Computed values

With ωB97M-V/SMD//B3LYP-D4, we obtain for the aqueous cleavage of the Si-O bond of Si(C2H5)(OH)2-OSiH3 (a cluster model of a low-k film or a silane's monolayer) by water (in neat water with 3 additional explicit waters, associative route) (remark: this method missed its lab check) a reactant complex (RC) electronic energy relative to infinitely separated reactants of -39.9 kJ mol⁻¹, an electronic energy of the first saddle point (Si–O bond making with 2 H transfers) relative to the separated-reactant asymptote of 45.9 kJ mol⁻¹, an electronic energy of INT (adduct) relative to infinitely separated reactants of 41.9 kJ mol⁻¹, a ΔE(TS2, Si–O cleavage + H transfer) vs. separated reactants of 49.4 kJ mol⁻¹ and an electronic energy ΔE of the product complex referenced to the free reactants of -24.8 kJ mol⁻¹.
Calculations on aqueous-phase acidic hydrolysis of the silicon–nitrogen bond by H3O⁺ in silicon nitride modeled as the Si(NH2)2(OH)-NHSiH3 cluster (no further explicit waters, etchant at 1 mol/L, associative path) with ωB97M-V/SMD//B3LYP-D4 (remark: this method missed its lab check; with so few waters the separated reactants lie too high, so the etchant seems too reactive) yield a reactant complex (RC) electronic energy relative to infinitely separated reactants of -123.7 kJ mol⁻¹, an electronic energy of the first transition state (Si–O bond formation with hydrogen transfer) with respect to the isolated reactants of -62.7 kJ mol⁻¹, an electronic energy ΔE of the first intermediate (an adduct) with the separated reactants as zero of -196.7 kJ mol⁻¹, an electronic energy ΔE of the second TS (transfer of H) measured from the separated reactants of -60.2 kJ mol⁻¹, an electronic energy ΔE of intermediate 2 (adduct) referenced to the free reactants of -173.1 kJ mol⁻¹ and a ΔE_el of the Si–N bond-breaking transition state TS3 vs. separated reactants of -138.1 kJ mol⁻¹.
With ωB97M-V/SMD//B3LYP-D4, we obtain for Si–Si bond scission by NH2O⁻ in water for the silicon model cluster Si(SiH3)2(OH)–SiH3 (1 M etchant, 3 more waters treated explicitly, associative channel) (remark: this method missed its lab check) a reactant complex (RC) electronic energy relative to infinitely separated reactants of -86.2 kJ mol⁻¹, an electronic energy of the first transition state (Si–O bond formation with hydrogen transfer) with respect to the isolated reactants of -56.1 kJ mol⁻¹, an electronic energy ΔE of the first intermediate (an adduct) with the separated reactants as zero of -75.3 kJ mol⁻¹, a ΔE‡_elec (separated reactants → TS2, Si–Si bond rupture) of -43.7 kJ mol⁻¹, an E_elec rel. to isolated reactants (2nd intermediate, bond broken, new group on centre) of -59.0 kJ mol⁻¹ and an electronic energy of TS3 (H transfer) relative to the separated reactants of -47.6 kJ mol⁻¹.
With ωB97M-V/SMD//B3LYP-D4, we obtain for the aqueous cleavage of the Si-O bond of Si(CH3)3-OSi(OH)3 (a cluster model of a silylated oxide or low-k film) by HF with HCl (3 further explicit waters, etchant at 1 mol/L, its parts already together, direct path with no adduct) (remark: this method missed its lab check) a reactant complex (RC) electronic energy relative to infinitely separated reactants of -61.5 kJ mol⁻¹, an electronic energy of the transition state relative to the separated reactants (Si-F forms, Si-O breaks and 2 H transfers) of 19.1 kJ/mol and an electronic energy ΔE of the product complex referenced to the free reactants of -68.7 kJ mol⁻¹.
With ωB97M-V/SMD//B3LYP-D4, we obtain for the aqueous-phase oxidation of GeH(GeH3)(SiH3)-SiH3 (a model cluster for SiGe) with H2O2 at the Ge-Si bond (microsolvated by 3 additional H2O, c(etchant) = 1 mol/L, oxidation in multiple steps) (remark: this method missed its lab check) a reactant complex (RC) electronic energy relative to infinitely separated reactants of -25.3 kJ mol⁻¹, an electronic energy of the intermediate relative to the separated reactants (with the bond broken and nothing in its place) of 42.0 kJ/mol, an electronic energy of the second transition state relative to the separated reactants (Ge-O forms and O-O breaks) of 87.0 kJ/mol and an electronic energy ΔE of the product complex referenced to the free reactants of -451.2 kJ mol⁻¹.
With ωB97M-V/SMD//B3LYP-D4, we obtain for Ge–H bond scission by HF2⁻(aq) in the Ge(GeH3)3-H cluster model of germanium (3 more waters included explicitly, 1 mol dm⁻³ etchant, proceeds directly with no adduct) (remark: this method missed its lab check) a reactant complex (RC) electronic energy relative to infinitely separated reactants of -26.0 kJ mol⁻¹, an electronic energy of the transition state relative to the separated reactants (Ge-F forms, Ge-H breaks and H transfer) of 82.4 kJ/mol and an electronic energy ΔE of the product complex referenced to the free reactants of -14.0 kJ mol⁻¹.
Calculations on the reaction of HF2⁻(aq) with the low-k SiOCH model cluster Si(OSiH3)(CH3)2-OSiH3 that cleaves the Si–O bond (1 M etchant, 3 more waters treated explicitly, associative channel) with ωB97M-V/SMD//B3LYP-D4 (remark: this method missed its lab check) yield a reactant complex (RC) electronic energy relative to infinitely separated reactants of -31.0 kJ mol⁻¹, a TS1 electronic energy relative to the free reactants (Si-F bond forms) of 9.8 kJ mol⁻¹, an electronic energy of INT (adduct) relative to infinitely separated reactants of -5.7 kJ mol⁻¹, a ΔE(TS2, Si–O cleavage + H transfer) vs. separated reactants of 0.7 kJ mol⁻¹ and an electronic energy ΔE of the product complex referenced to the free reactants of -34.8 kJ mol⁻¹.
Calculations on the aqueous cleavage of the Al-F bond of AlF2(H2O)3-F by F⁻ (3 additional explicit H₂O, etchant at 1 mol L⁻¹, path starting with binding of the new group at the metal center) with ωB97M-V/SMD//B3LYP-D4 (remark: this method missed its lab check) yield a reactant complex (RC) electronic energy relative to infinitely separated reactants of -85.5 kJ mol⁻¹, a TS1 electronic energy relative to the free reactants (Al-F bond forms) of -53.1 kJ mol⁻¹, an electronic energy of the pre-cleavage intermediate bearing a new non-water ligand on the metal, referenced to the free reactants of -99.6 kJ mol⁻¹, an electronic energy of TS2 (Al-F bond cleavage) relative to the separated reactants of -53.3 kJ mol⁻¹ and an electronic energy ΔE of the product complex referenced to the free reactants of -83.9 kJ mol⁻¹.